1. the reaction Ru(CH3)Cp(CO)2* → RuCp(CO)2* + CH3* on Ru(0001) precovered with 6.3 CH3 per nm², 1.59 nm² cell: rev-vdW-DF2 (remark: the layer rearranges into a higher form than its reference, and a lower one may exist; the search may have missed a lower arrangement of the layer) ruthenium-carbon distance in the activated complex (bond being broken) 2.52 Å, abs(ν_imag) at the TS, rigid slab 434 cm⁻¹, q_ads(TS), net Bader charge -1.15 e, ZPE correction to E_a,fwd -0.06 eV
2. reaction Ru(CO)4* → Ru(CO)3* + CO* on Al-terminated RuAl(100) whose surface already holds 5.6 CH3 per nm², 1.07 nm² cell: rev-vdW-DF2 (remark: the layer rearranges into a higher form than its reference, and a lower one may exist) ruthenium-carbon distance in the activated complex (bond being broken) 2.78 Å, abs(ν_imag) at the TS, rigid slab 70 cm⁻¹, q_ads(TS), net Bader charge -2.30 e, ZPE correction to E_a,fwd -0.02 eV